Simulation summary

With ωB97X-D3(BJ), we obtain for gaseous SeH(NiPr2)⁻ (doublet, in loosely held pieces, anion of: (diisopropylamido)hydridoselenium) a Hirshfeld charge on Se of -0.75 e and a Hirshfeld Nα − Nβ for the Se atom of 0.00.